Calculated properties

compound; space group; functional; formation energy [eV/atom]
Hf3Te2; I4/mmm, no. 139; optPBE-vdW; -0.58